Simulation summary

## TaVW4Mo2 (P-4m2), Zr substituting for Ta, 1 in 4
PET-MAD-S 1.6 (machine-learned potential) results
substitution energy: 0.55 eV

## rhombohedral BaMgCu2 (R-3m), Ag_{Mg} center, site fraction 1/8
r²SCAN+rVV10 results
substitution energy: -0.09 eV